Formula; Symmetry; Theory; a-axis length [Å]; Unit-cell parameter c [Å]
Ru2Ni3CuAl6; P4mm, #99; r2SCAN meta-GGA; 2.951; 17.19